We ran PBEsol on HSE06 geometries on an N vacancy (charge +1; 1.9 Å into the amorphous Si4O5N2 from the interface; nearest its centre are O at 0.2 Å, Si at 1.7 Å and Si at 1.8 Å) in a stack of Si(001)–Si₄O₅N₂ interface (remark: atoms' shifts narrowly missed their lab check; one small model of the interface; atoms move off their sites) and found that its initial-state Si 2p binding-energy shift caused by the defect (one atom 3.3 Å from the defect's centre, the lower in value of 2 sorts there) is 0.53 eV, its initial-state Si 2p binding-energy shift caused by the defect (one atom 3.3 Å from the defect's centre, the higher in value of 2 sorts there) is 0.72 eV, its initial-state Si 2p binding-energy shift caused by the defect (one atom 3.5 Å from the defect's centre) is 0.46 eV and its initial-state O 1s binding-energy shift caused by the defect (one atom 3.5 Å from the defect's centre) is 0.33 eV. When the ligand transfer F* + SiBr4 → Br* + SiFBr3, which hands Br to a top Al atom (originally bonded to 6 F) on (01-12) surface of α-AlF₃ at its hexacoordinate site (A = 1.92 nm² per surface cell) is calculated with r²SCAN+rVV10 (remark: not checked against measurements), the adsorption energy before reaction (negative if bound) is -0.75 eV, the reaction energy (from the separated reactants to the separated products) is -0.17 eV, the reaction energy (from the separated reactants to the adsorbed products, before desorption) is -0.82 eV and the desorption energy of the gaseous product is 0.65 eV. We ran rev-vdW-DF2 on CH3OH adsorbed on Ru(0001) precovered with 1.9 chd per nm² (1.59 nm² cell, chd: 1,3-cyclohexadiene) and found that its net Bader charge on the adsorbate is -0.03 e, its work function change on adsorption is -0.04 eV and its highest harmonic wavenumber of the adsorbate is 3358 cm-1. We ran RPBE on vacancy-mediated vanadium diffusion on the Ag sublattice in Ag (path: the lowest for long-range travel) (remark: a rival form or path lies close; the same calculation in PBEsol missed its lab check) and found that its lowest principal value of the saddle's elastic dipole less the ground state's orientation average (positive if it expands the crystal) is -1.2 eV, its middle principal value of the saddle's elastic dipole less the ground state's orientation average (positive if it expands the crystal) is 0.2 eV and its highest principal value of the saddle's elastic dipole less the ground state's orientation average (positive if it expands the crystal) is 4.5 eV. When titanium-doped HfO₂ in the polar Pca2_1 phase, Ti on 12.5% of cation sites ((001) film with εxx = εyy = -2% in the film plane, one Hf₂₈Ti₄O₆₄ SQS supercell, homogeneous reversal, former spacer layers carrying the polarization afterwards and former polar layers acting as spacers) is calculated with r2SCAN meta-GGA (remark: not checked against measurements), the switching barrier is 88.3 meV per formula unit, the energy of the reversed state relative to the start, with the dopants left in place is -0.3 meV per formula unit and the spontaneous polarization (half the charge switched along c) is 60.4 μC/cm². We ran rev-vdW-DF2 on the band of the wag of CH2 bonded to C and N (mixed with the umbrella of CH3 bonded to C; 2 modes per cell) at the reacting site before the step O-SiH2(NEt2)* + H2O → O-SiH2(OH)* + HNEt2 (earlier: SiH2(NEt2)2 binds at O-H and loses NEt2 as HNEt2) on amorphous InGaZnO₄ slab bearing 6.9 OH per square nanometer of surface (A_cell = 1.2 nm²) (remark: such values missed their lab check in r2SCAN+rVV10; one small patch, and a learned potential made the glass) and found that its harmonic wavenumber (intensity-weighted mean) is 1358 cm-1. When the reaction Ir(EtCp)(chd)* → Ir(cyclo[C(CHCH3)CHCHCHCH])(chd)* + H* on Ir(111) precovered with 3.7 NH per nm² (1.61 nm² cell, chd: 1,3-cyclohexadiene) is calculated with rev-vdW-DF2 (remark: this method missed its lab check on clean surfaces' barriers; the layer has a lower arrangement that the search missed; the search may have missed a lower arrangement of the layer; any barrier to entering the layer is left out), the energy of the transition state relative to the gas-phase reactant is 0.24 eV. When AlCp adsorbed on Al-terminated NiAl(100) is calculated with detailed balance with unit sticking on r²SCAN+rVV10//rev-vdW-DF2 (remark: the same calculation in rev-vdW-DF2 missed its lab check on binding energies; an adsorbate's ring lies on the surface, and has nearly left its metal), the log10 of the desorption rate constant in s⁻¹ (200 °C) is -11.6, the log10 of the desorption rate constant in s⁻¹ (300 °C) is -6.4 and the log10 of the desorption rate constant in s⁻¹ (400 °C) is -2.8. We ran r²SCAN ΔSCF on r²SCAN+rVV10 geometries on a Zn atom (in C2H5Zn; bonded to C, and to 3 Ni of the surface) of the adsorbed product of the step ZnEt2 → ZnEt* + Et* on pristine Ni(111) (adsorption density 1.20 nm⁻²) (remark: not checked against measurements; the product may have lower forms) and found that its core-level Zn 2p3/2 binding-energy shift (relative to Zn bonded to 2 C in gaseous ZnEt2, after adding the adsorbate-free surface's work function) is -2.51 eV, its initial-state part of the Zn 2p3/2 shift (relative to Zn bonded to 2 C in gaseous ZnEt2, after adding the adsorbate-free surface's work function) is 0.62 eV and its final-state (screening) part of the Zn 2p3/2 shift (relative to Zn bonded to 2 C in gaseous ZnEt2, after adding the adsorbate-free surface's work function) is -3.13 eV. We ran r²SCAN+rVV10 on the reaction O-H* + Si(OMe)4 + H2O → O-Si(OMe)3* + MeOH + H2O (first ligand exchange) on SiO₂(101) (α-cristobalite, 4.9 single silanols/nm²) (lateral cell size 1.63 nm²) (remark: the saddle covers only part of the step) and found that its change in the cell's outward dipole (at the transition state, from the surface before the step) is 0.73 e Å. When intact adsorbed CHF3 on clean anatase TiO₂(101) surface (adsorption density 0.86 nm⁻²) is calculated with r²SCAN on r²SCAN+rVV10 geometries, the shift of the vacuum level by the adsorbate (relative to the adsorbate-free surface) is 0.10 eV. When the reaction InCl3* + PMe3(g) → InCl3(PMe3)* at a top In atom (originally bonded to 5 O) on clean bixbyite In₂O₃(111) (A = 1.78 nm² per surface cell) is calculated with HSE06-D3(BJ)//r²SCAN+rVV10 (remark: not checked against measurements; a state may be metastable; the last uptake includes an O atom's return to its site), the reaction energy of the ligand's uptake is -1.35 eV. We ran r²SCAN with a full core hole on an O atom (neighbours Zn at 1.97 Å (which has 4 O), Zn at 2.02 Å (5 O), In at 2.13 Å (6 O), In at 2.17 Å (6 O)) in In-Zn-O in the amorphous phase (In:Zn at. ratio 2:1) (defect-free, melt-quenched sample 5, broadened by 1 eV, energy scale aligned to the experimental peak of ZnO) (remark: such values missed their lab check; a learned potential made the glass) and found that its onset of the O K-edge absorption (where the cross-section reaches 0.25 Mb) is 532.14 eV, its centroid of the O K-edge absorption (over 528 to 548 eV) is 538.54 eV, its peak energy of the O K-edge absorption (1st of 3 peaks) is 534.9 eV, its peak energy of the O K-edge absorption (2nd of 3 peaks) is 536.7 eV and its peak energy of the O K-edge absorption (3rd of 3 peaks) is 542.0 eV. We ran TASK on r²SCAN geometries on GaN:Zr (P6₃mc) with [Zr] = 6.1×10²⁰ cm⁻³ (1.39% of Ga sites) (periodic neutral impurities, r2SCAN lattice of the undoped host, spin-orbit coupling neglected) (remark: not checked against measurements) and found that its mean energy of the lowest Zr d level in the conduction band (above the valence band edge) is 4.48 eV, its bottom of the lowest Zr d level in the conduction band (above the valence band edge) is 4.44 eV, its top of the lowest Zr d level in the conduction band (above the valence band edge) is 4.52 eV, its filling of the lowest Zr d level in the conduction band is 0.0 % and its share on Zr of the lowest Zr d level in the conduction band is 63 %. When the ScI₃/Al₃Sc(111) adsorption system (Al/Sc-terminated, 5.2 C₂H₅/nm² preadsorbed) (lateral cell area: 1.16 nm²) is calculated with r²SCAN+rVV10//rev-vdW-DF2 (remark: the same calculation in rev-vdW-DF2 missed its lab check on clean surfaces; it binds differently on the clean surface), the change in adsorption energy from the clean surface (positive if weaker) is 2.24 eV. When an ordered monolayer of the carboxylic acid C7HF5O2 (R-COOH → RCOO* + ½ H2, R = pentafluorophenyl) on bare Co(0001) (2.72 molecules per nm², 1 per cell) is calculated with r²SCAN+rVV10 on rev-vdW-DF2 geometries (remark: not checked against measurements; uncertain by about 0.2 μB), the change in the ferromagnetic slab's spin moment on coating is 0.7 μB per molecule.